r²SCAN with HSE06 band edges gives Ir_Ga in ordered Ga0.875Al0.125As (F-43m) (ordered-alloy cell, site 4a, As coordination number 4, mean interatomic distance to these As atoms 2.46 Å) (remark: a charge may not be stable) a maximum stable charge state of 2 e.
HSE gives a F_N-Mg_Ga pair in wurtzite GaN (P63mc) (charge 0, spin 1/2, about C1 symmetry, nucleus: Ga with 4 N at 1.94 to 1.95 Å, 3.15 Å from the atom with the most spin) (remark: this charge is never the stable one) a CQ(⁶⁹Ga) of -3.46 MHz, a η_EFG of 0.44, an atomic spin population (Voronoi partitioning) of 0.009 electrons, a local s-channel spin population (PAW-sphere projection) of 0.004 electrons, a net p-electron spin within the atom's projector augmented-wave sphere of 0.004 electrons and a d contribution to the site's PAW-sphere spin magnetisation of 0.002 electrons.
r²SCAN+rVV10//rev-vdW-DF2 gives SiH3N(CH3)2 on nickel-terminated δ-Ni2Si(100) (axes b < a < c) with a pre-existing silicon coverage of 13.4 atoms per nm² (cell cross-section 1.05 nm^2) (remark: the same calculation in rev-vdW-DF2 missed its lab check on clean surfaces; the surface itself rearranges; an adsorbed state may be short-lived; it may split as it lands; the clean surface was searched harder than the layer; it binds differently on the clean surface) an adsorption energy difference from the bare surface (positive if weaker) of 1.27 eV.
DD-r²SCAN gives Au_In in bixbyite In2O3 (6-coordinate In site, mean In–O bond length 2.18 Å, spin-only moments 1 μB (charge +1) and 0 μB (charge 0), charge 0 in a higher-lying local minimum) (remark: one charge is never the lowest (negative U); the host also self-traps holes; such barriers missed their lab check, and real ones can be far lower) a non-radiative hole-capture barrier by Marcus theory, starting from charge state 0 of 0.13 eV.
optB86b-vdW on r²SCAN geometries predicts that Be_Ta in TaN (P-6m2) (remark: not checked against measurements) has a solution energy of Be relative to bulk Be and bulk Ta of 3.43 eV.
LDA gives polar orthorhombic (Pca21) ZrO2 with Ca on 3.12% of the cation sites and W on 3.12% of the cation sites (stress-free, one quasi-random Zr30CaWO64 cell, uniform polarization reversal with oxygen crossing the cation planes, through Pbcm) (remark: the same calculation in r2SCAN+rVV10 missed its lab check; real films switch at far lower fields) an intrinsic coercive field for forward switching, from the steepest slope of the energy path of 15.0 MV/cm and a backward-switching intrinsic Ec, from the steepest gradient of the energy–polarization path of 16.0 MV/cm.
r²SCAN predicts that an Al_Si-Se_Si pair in diamond cubic Si (overall spin moment 0 μB when the defect charge is +1, 1 μB when it is 0) (remark: such barriers missed their lab check, and real ones can be far lower) has an electron capture barrier from Marcus theory (initial charge state +1) of 0.13 eV, a classical hole trapping barrier from configuration-coordinate potential energy curves, defect charge 0 before capture of 1.60 eV and a non-radiative hole-capture barrier by Marcus theory, starting from charge state 0 of 1.95 eV.
binary-encounter-Bethe (BEB) theory on G0W0 levels//ωB97X-D3(BJ) gives gaseous CoFCl(tmeda) (name: chlorofluoro(tetramethylethylenediamine)cobalt) (remark: not checked against measurements) a Maxwell-averaged electron ionisation rate coefficient ⟨σv⟩ at Te = 2 eV of 5.9e-16 m³/s, a Maxwell-averaged electron ionisation rate coefficient ⟨σv⟩ at Te = 3 eV of 4.8e-15 m³/s, a Maxwell-averaged electron ionisation rate coefficient ⟨σv⟩ at Te = 5 eV of 3.3e-14 m³/s and a Maxwell-averaged electron ionisation rate coefficient ⟨σv⟩ at Te = 10 eV of 1.8e-13 m³/s.
r²SCAN predicts that Se on S's site next to Ti on Mo's site in 2H-MoS2 (P63/mmc) (2H polytype, at the measured lattice, charge -2, atom: Ti with 5 S at 2.40 Å and 1 Se at 2.52 Å, part of the defect) has a ground-state Bader charge of Ti of 1.57 e.
rev-vdW-DF2 predicts that Al(dmap)(CH3) adsorbed on Al-terminated NiAl(100) (dmap: 1-dimethylamino-2-propoxide) (remark: some starts fell apart, so it may be short-lived) has a minimum Al-Al bond length between adsorbate and surface of 2.54 Å, a shortest O–Al bond length between adsorbate and surface of 1.91 Å, an Al-C bond length of the adsorbed species of 1.99 Å, a maximum C–C bond distance in the adsorbate of 1.54 Å, an Al-O bond length of the adsorbed species of 1.90 Å and a C-O bond length of the adsorbed species of 1.45 Å.
r²SCAN gives interstitial In in BN (F-43m) (in the lowest form on its migration path) (remark: not checked against measurements) a lowest principal value of the force dipole tensor at defect charge q = +1, Fermi level at the top of the valence band (positive when it dilates the crystal) of 51.3 eV, an intermediate principal double-force moment of the defect (elastic dipole, positive = expansive), charge +1, Fermi level at the top of the valence band of 57.7 eV and a maximum principal elastic dipole, charge +1, EF − E_VBM = 0 (positive for expansion) of 88.7 eV.
r²SCAN+rVV10 gives the reaction O-Sn(NMe2)3* + H2O → O-Sn(NMe2)2(OH)* + HNMe2 (co-reactant's ligand exchange; following O-H* + Sn(NMe2)4 → O-Sn(NMe2)3* + HNMe2; the grafted Sn is bonded to two O of the surface) on hydroxylated m-HfO2(-111) with 2.3 terminal and 2.3 bridging OH groups per nm² (periodic surface cell, 1.31 nm²) a difference in zero-point energy between the transition state and the adsorbed state of -0.01 eV, a zero-point energy correction to the transition-state energy relative to the separated reactants of 0.12 eV, a zero-point correction to E_ads before reaction of 0.13 eV and a zero-point vibrational contribution to the energy of reaction, from isolated reactants to isolated products of 0.05 eV.